Computed values

According to r²SCAN with spin–orbit coupling, Ba$_{3}$(BO$_{3}$)As in P6$_{3}$/mmc has an intrinsic Seebeck coefficient at 900 K of 304 uV/K.

At the r²SCAN with spin–orbit coupling level, Si2Te in Cmcm (remark: The undoped crystal's own electrons and holes change the coefficient by 10 μV/K or more up to 10²⁰ per cm³ at 300 K, up to 10²⁰ at 600 K and up to 10²⁰ at 900 K, and the second set's often at heavier doping and lower temperature too. Those values, of which some even have their sign reversed, hang on the overlap, and on giving electrons and holes the same relaxation time. r2SCAN can close a real gap. HSE06 gives these bands a gap of 0.05 eV) shows an intrinsic Seebeck coefficient at 600 K of -9 uV/K.